Crystal; Case; Functional; Remark; O 1s binding energy shift in the initial-state approximation, relative to the O mean in the pristine film [eV]; Initial-state contribution to the O 1s binding energy shift, referenced to the same atom with no defect present [eV]
InGaZnO₄ in a low-density amorphous state at 4.75 g/cm³; "O atom (bonded to 1 In, 1 Ga and 1 Zn; 3.38 Å from the defect) at interstitial H (charge -1; as a hydroxyl; nearest metals Ga at 2.3 Å, Zn at 2.4 Å, In at 2.6 Å, Zn at 2.9 Å and In at 3.0 Å)"; DFT-r2SCAN; "not checked against measurements; a learned potential made the glass; metals trap two of the electrons, and in HSE06 such forms are almost never as stable as charge +1; without the cell's charged background, about 0.2 eV higher per unit of positive charge; with the core hole its sign may differ"; -0.12; -0.27